zinc-blende SiGe in F-43m, P_Si–V_Ge pair, ordered alloy, total magnetic moment 0 μB for q = -1 and 1 μB for q = -2 | r²SCAN (remark: the same atoms are lower as another defect; other motions may carry the capture; one charge would lose its carrier to a band; such barriers missed their lab check, and real ones can be far lower) | Marcus capture barrier (hole capture at charge -2): 1.17 eV